First-principles data

monoclinic HfO₂ (No. 14), La_Hf-In_Hf complex, charge -1, spin 1/2, about C1 symmetry, nucleus: O with 1 Hf at 2.06 Å, 1 In at 2.08 Å, 1 O at 2.12 Å and 1 La at 2.35 Å, 2.12 Å from the atom with the most spin / HSE06 (remark: this charge is never the stable one) / isotropic hyperfine interaction with the oxygen-17 nucleus -60.7 MHz / electron–nuclear dipolar coupling constant T for ¹⁷O (A∥ = A_iso + 2T) -76.6 MHz / ¹⁷O quadrupolar coupling constant CQ -7.28 MHz / asymmetry parameter of the electric-field-gradient (EFG) tensor 0.65 / Voronoi spin population of the atom 0.465 electrons / net s-electron spin within the atom's projector augmented-wave sphere 0.011 electrons
α-Al₂O₃ (No. 167), Si_Al-Mg_Al complex, charge +1, spin 1/2, about C1 symmetry, nucleus: O with 3 Al at 1.87 to 2.05 Å and 1 Mg at 2.33 Å, with the most spin / PBEsol on HSE06 geometries / isotropic hyperfine interaction with the oxygen-17 nucleus -24.2 MHz / electron–nuclear dipolar coupling constant T for ¹⁷O (A∥ = A_iso + 2T) -72.2 MHz / ¹⁷O quadrupolar coupling constant CQ -6.84 MHz / Voronoi spin population of the atom 0.469 electrons